## rhombohedral CdHgSeTe (112̄0) (R3m, No. 160), 8.9 Å thick
DFT (LDA) results
computed lowest direct bandgap: 0.850 eV

## orthorhombic BaPd₂Ga (Pmmn, No. 59)
r2SCAN-L results
near-Fermi-level density of states (DOS, window half-width ≈ 0.4 eV): 0.382 states/eV per atom

## LaAlSi2 (P-3m1)
HISS+SOC results
computed E_gap: 0.0 eV

## triclinic Ni₂Br₃Cl (P1, No. 1)
rVV10 results
V/N: 23 Å³ per atom

## monoclinic CaCu₁₂ (C2/m, No. 12), neutral Cu vacancy (VCu) (site 2 of 3), in the calcium-rich limit, using a cell of 26 atoms
SOGGA results
remark: doubtful: it includes the strain energy of another functional's geometry
formation energy: 1.1 eV

## trigonal Zr₆FeAs₂ (P31m, No. 157), Ga substituting for As (GaAs), site fraction 1/6
mBEEF results
near-Fermi-level density of states (DOS, window half-width ≈ 0.4 eV): 0.960 states/eV per atom

## monoclinic AlB₅N₆ (C2, No. 5)
DFT-HSE06 results
a: 8.314 Å
b: 3.742 Å
unit-cell edge length c: 5.281 Å
theoretical density: 3.511 g/cm3
mean nearest-neighbor separation: 1.583 Å
conventional-cell β: 108.1 degrees

## tetragonal CuInSn (101) (P4₂/mmc, No. 131), 7.3 Å thick
DFT-HSE06 results
remark: doubtful: it includes the strain energy of another functional's geometry
E_surf: 0.6 J m-2

## Li8SrCaBi4 (P2/m)
DFT-PBEsol results
hole effective mass m_h* harmonically averaged over directions: 0.173 m₀
VRH shear modulus G: 23.83 GPa
Hill Young's modulus E_H: 56.30 GPa
Γ-point frequency of the computational cell's topmost phonon branch: 399.7 1/cm
median optical transition energy: 2.864 eV
energy of mixing ΔE_mix (reference states: Li₄SrBi₂ and Li₄CaBi₂, both in space group R3̄m): 3.312 meV per atom

## orthorhombic Nb₂AsP (Imm2, No. 44)
DFT-PBEsol results
computed E_gap: 0.0 eV

## monoclinic Pb₃SnSSe₃ (010) (Cm, No. 8), 8.5 Å thick
HSE12+SOC results
electron affinity: 3.5 eV

## orthorhombic Pd₅Pt₃Si (Imm2, No. 44)
SOGGA results
remark: doubtful: the cell and its end members may not have kept one structure
energy of mixing ΔE_mix (reference states: Pd₈Si and Pt₈Si, both in space group I4/mmm): -10.33 meV per atom